DFT results

hybrid DFT (HSE06) gives Cu at the Hf position in tetragonal HfSiO$_4$ [I4$_1$/amd] (net magnetization 2 μB (q = -1), 1 μB (q = -2)) a mass-weighted lattice relaxation ΔQ between the -1 and -2 charge states of 3.41 amu^½ Å and a maximum displacement of any atom between the q = -1 and q = -2 geometries of 0.35 Å.
hybrid DFT (HSE06) predicts that N on O's site near the interface of amorphous HfO2 on amorphous InGaZn4O7 (4.0 Å into the amorphous InGaZn4O7 from interface 2, at a site bonded to 1 Ga + 2 Zn) (remark: one site in one model; the glass itself may hold the carrier; includes a wider rearrangement of the stack; not converged with the cell's size; an unsure charge correction; this method missed its lab check; includes rebonding) has a 1D configuration coordinate offset ΔQ, charge states +5/+2 of 30.3 amu^½ Å.
HISS predicts that Cl at the P position in GaP (net magnetization 1 μB (q = +1), 0 μB (q = 0)) (remark: one charge is never the lowest (negative U)) has a mass-weighted lattice relaxation ΔQ between the +1 and 0 charge states of 12.44 amu^½ Å and a maximum displacement of any atom between the q = +1 and q = 0 geometries of 0.93 Å.
HISS gives W at the Hf position in ferroelectric orthorhombic HfO$_2$ (net magnetization 2 μB (q = -2), 1 μB (q = -3)) (remark: one charge is never the lowest (negative U)) a mass-weighted lattice relaxation ΔQ between the -2 and -3 charge states of 8.01 amu^½ Å and a maximum displacement of any atom between the q = -2 and q = -3 geometries of 0.42 Å.
HSE06+D3(BJ) gives an O vacancy in the near-interface region of amorphous HfO$_2$ on a single WSe$_2$ layer (interface 1, depth 2.5 Å into a-HfO$_2$, 3 hafnium neighbors) (remark: one site in one model; one charge is only metastable; the defect moves or rebonds away from this site; a lower structure may be missing; this method missed its lab check; includes rebonding) a 1D configuration coordinate offset ΔQ, charge states +2/0 of 21.0 amu^½ Å.
hybrid DFT (HSE06) gives near-interface O vacancy in Al$_2$O$_3$/In$_{0.5}$Ga$_{0.5}$As(110) (4.2 Å into the amorphous Al2O3 from interface 2, the lower (110) face of In0.5Ga0.5As against Al2O3, at a site bonded to 3 Al) (remark: one site in one model; one charge is only metastable; includes a wider rearrangement of the stack; a lower structure may be missing; this method missed its lab check; includes rebonding) a 1D configuration coordinate offset ΔQ, charge states +2/0 of 19.5 amu^½ Å.
hybrid DFT (HSE06) predicts that interstitial H near the Si$_2$N$_2$O/Si(001) interface (on the a-Si$_2$N$_2$O side, 0.1 Å from interface 2, bonds: 1 N at charge +1, 1 Si at charge -1) (remark: one site in one model; its depth differs with its charge; this method missed its lab check; includes rebonding) has a 1D configuration coordinate offset ΔQ, charge states +1/-1 of 6.8 amu^½ Å.
hybrid DFT (HSE06) predicts that a complex of a Ga-site vacancy and Sn at the Ga position in monoclinic InGaZnO$_4$ [P2/m] (no cation disorder, net spin moment per supercell 1 μB in charge state -1 and 0 μB in charge state -2) (remark: one charge is never the lowest (negative U)) has a mass-weighted lattice relaxation ΔQ between the -1 and -2 charge states of 3.20 amu^½ Å and a maximum displacement of any atom between the q = -1 and q = -2 geometries of 0.20 Å.
DD-r2SCAN predicts that the Ag interstitial in α-Al$_2$O$_3$ [R$\bar{3}$c] (net magnetization 1 μB (q = +2), 0 μB (q = +1)) (remark: the same atoms are lower as another defect) has a mass-weighted lattice relaxation ΔQ between the +2 and +1 charge states of 1.40 amu^½ Å and a maximum displacement of any atom between the q = +2 and q = +1 geometries of 0.11 Å.
HISS predicts that Pt at the Al position in AlN (net magnetization 1 μB (q = +2), 2 μB (q = +1)) has a mass-weighted lattice relaxation ΔQ between the +2 and +1 charge states of 1.40 amu^½ Å and a maximum displacement of any atom between the q = +2 and q = +1 geometries of 0.13 Å.
HISS gives a complex of the Co interstitial and a substitutional Zn impurity in Si (net magnetization 0 μB (q = +1), 1 μB (q = 0)) (remark: may be a broken-symmetry spin state; the spin is unsure) a mass-weighted lattice relaxation ΔQ between the +1 and 0 charge states of 1.61 amu^½ Å and a maximum displacement of any atom between the q = +1 and q = 0 geometries of 0.14 Å.
hybrid DFT (HSE06) gives Pt at the Mg position in MgO (net magnetization 1 μB (q = -1), 0 μB (q = -2)) a mass-weighted lattice relaxation ΔQ between the -1 and -2 charge states of 12.39 amu^½ Å and a maximum displacement of any atom between the q = -1 and q = -2 geometries of 0.83 Å.
DFT (r2SCAN) predicts that Tc on Si's site in alpha-quartz SiO2 [P3221] (net spin 3 μB at charge 0 and 4 μB at charge -1) has a mass-weighted lattice relaxation ΔQ between the 0 and -1 charge states of 4.58 amu^½ Å and a maximum displacement of any atom between the q = 0 and q = -1 geometries of 0.44 Å.
DFT (r2SCAN) gives S on Zn's site in zinc-blende ZnS [F-43m] (net spin 0 μB at charge 0 and 1 μB at charge -1) a mass-weighted lattice relaxation ΔQ between the 0 and -1 charge states of 5.45 amu^½ Å and a maximum displacement of any atom between the q = 0 and q = -1 geometries of 0.67 Å.
DD-r2SCAN gives interstitial O in monoclinic ZrO2 [P21/c] (net spin 0 μB at charge +2 and 1 μB at charge +1) (remark: one charge is never the lowest (negative U)) a mass-weighted lattice relaxation ΔQ between the +2 and +1 charge states of 4.25 amu^½ Å and a maximum displacement of any atom between the q = +2 and q = +1 geometries of 0.55 Å.
HISS predicts that As at the O position in c-In$_2$O$_3$ (net magnetization 1 μB (q = +2), 0 μB (q = +1)) (remark: it has rearranged away from the named sites; one charge is never the lowest (negative U)) has a mass-weighted lattice relaxation ΔQ between the +2 and +1 charge states of 2.78 amu^½ Å and a maximum displacement of any atom between the q = +2 and q = +1 geometries of 0.13 Å.
hybrid DFT (HSE06) predicts that a complex of the F interstitial and F at the C position in 4H-SiC (C(k) site, total magnetization 1 μ_B (q = +1) and 0 μ_B (q = 0)) has a mass-weighted lattice relaxation ΔQ between the +1 and 0 charge states of 0.44 amu^½ Å and a maximum displacement of any atom between the q = +1 and q = 0 geometries of 0.03 Å.
hybrid DFT (HSE06) gives a complex of a Zr-site vacancy and an O-site vacancy in HfZrO$_4$ [Pc] (O site, CN = 1 Hf + 2 Zr, ⟨d⟩ = 2.11 Å, M = 1 μB (q = -1) and 0 μB (q = -2)) (remark: one charge is never the lowest (negative U)) a mass-weighted lattice relaxation ΔQ between the -1 and -2 charge states of 3.49 amu^½ Å and a maximum displacement of any atom between the q = -1 and q = -2 geometries of 0.32 Å.
DFT (r2SCAN) gives Si at the Y position in C-type Y$_2$O$_3$ (Y site in a shell of 6 O, mean radius 2.28 Å, charge states -1 and -2 with net moments of 0 μB and 1 μB respectively, the -1 state being metastable) (remark: it has rearranged away from the named sites) a mass-weighted lattice relaxation ΔQ between the -1 and -2 charge states of 2.43 amu^½ Å and a maximum displacement of any atom between the q = -1 and q = -2 geometries of 0.15 Å.
DFT (r2SCAN) gives a N antisite on the O site in orthorhombic Si$_2$N$_2$O [Cmc2$_1$] (net magnetization 1 μB (q = 0), 0 μB (q = -1)) a mass-weighted lattice relaxation ΔQ between the 0 and -1 charge states of 1.61 amu^½ Å and a maximum displacement of any atom between the q = 0 and q = -1 geometries of 0.28 Å.
HISS gives a B self-interstitial in c-BN (net magnetization 1 μB (q = 0), 0 μB (q = -1)) a mass-weighted lattice relaxation ΔQ between the 0 and -1 charge states of 0.44 amu^½ Å and a maximum displacement of any atom between the q = 0 and q = -1 geometries of 0.05 Å.
DFT (r2SCAN) predicts that Co at the Ti position in rutile (TiO$_2$) (net magnetization 4 μB (q = -1), 3 μB (q = -2)) (remark: the spin is unsure; a lower electronic state was found; depends on the cell's size) has a mass-weighted lattice relaxation ΔQ between the -1 and -2 charge states of 1.01 amu^½ Å and a maximum displacement of any atom between the q = -1 and q = -2 geometries of 0.06 Å.
hybrid DFT (HSE06) predicts that a complex of a Si antisite on the N site and Mg at the Si position in β-Si$_3$N$_4$ (3-fold Si-coordinated N site, mean distance 1.74 Å, total magnetic moment 0 μB for q = +3 and 1 μB for q = +2) (remark: it has rearranged away from the named sites) has a mass-weighted lattice relaxation ΔQ between the +3 and +2 charge states of 5.35 amu^½ Å and a maximum displacement of any atom between the q = +3 and q = +2 geometries of 1.00 Å.
HISS predicts that Ru on Ti's site in tetragonal SrTiO3 [I4/mcm] (net spin 1 μB at charge -1 and 0 μB at charge -2) (remark: depends on the cell's size; may include a distortion of the host itself) has a mass-weighted lattice relaxation ΔQ between the -1 and -2 charge states of 1.82 amu^½ Å and a maximum displacement of any atom between the q = -1 and q = -2 geometries of 0.08 Å.